DFT results

Q: What does PBE give for Ge₃Si₃N₈ (#5) ((010)-plane biaxial strain: +1.2%)?
A: The volume is 11 Å³ per atom.